Calculated properties

At the LAK level, GaBPAs in R3m (at a (0001) biaxial strain of -1.2%, indices referred to the ordered structure's axes) shows a computed largest gap near E_F of 1.208 eV and a computed energy of the lowest unoccupied state relative to the highest occupied state of 1.208 eV.
According to DD-PBE0, Sr substituting for Pb in NaAuPbTe2 in P-1 (1 in 6) has a computed largest gap near E_F of 1.671 eV and a computed energy of the lowest unoccupied state relative to the highest occupied state of 1.671 eV.
According to r2SCAN, a Ca_{K} center in K2H2FeOF5 in C2/c (on 1 of 8 sublattice sites) has a computed largest gap near E_F of 2.350 eV and a computed energy of the lowest unoccupied state relative to the highest occupied state of 0.000 eV.
According to HSE06, a C_{N} center (site 2 of 5) in InSc7N8 in Pmmm (on 1 of 16 sublattice sites) (remark: doubtful) has a computed largest gap near E_F of 0.758 eV, a total spin magnetic moment of the cell of 0.000 Bohr magnetons and a largest local magnetic moment (spin contribution) of 0.000 Bohr magnetons.